First-principles data

aminated monoclinic HfO2(001) (bridging NH2: 3.8 nm⁻², bridging OH: 3.8 nm⁻²), surface Hf atom (bonded to 5 O and N, and to N of the adsorbate; 1.2 Å below the adsorbate-free surface's top heavy atom) beside reacted Sn(NMe2)4 (turned into C8H25N4Sn (with H from the slab, on Hf and N)), surface coverage 0.95 nm⁻²; HSE06 ΔSCF on r2SCAN+rVV10 geometries (remark: its lab check passed, but had no case like this; the surface is metastable, as it has a lower form; other products may be lower; less sure for a transition metal in a compound); EB(Hf 4f7/2) − EB(substrate Hf 4f7/2): -0.01 eV
TiN(111), with a full layer of O in the places of the next N, and H on one O in three, Hf atom (in C12H35HfN4; bonded to 4 N, and to O of the surface) of reacted Hf(NEtMe)4 (turned into C12H35HfN4 (with H3 from the slab, on O)), coverage 0.62 per nm²; r2SCAN ΔSCF on r2SCAN+rVV10 geometries (remark: not checked against measurements; an idealized termination; other products may be lower; less sure for a transition metal in a compound); core-level Hf 4f7/2 binding-energy shift (relative to Hf bonded to 4 N in gaseous Hf(NEtMe)4, after adding the adsorbate-free surface's work function): 0.47 eV; initial-state part of the Hf 4f7/2 shift (relative to Hf bonded to 4 N in gaseous Hf(NEtMe)4, after adding the adsorbate-free surface's work function): 3.04 eV; final-state (screening) part of the Hf 4f7/2 shift (relative to Hf bonded to 4 N in gaseous Hf(NEtMe)4, after adding the adsorbate-free surface's work function): -2.57 eV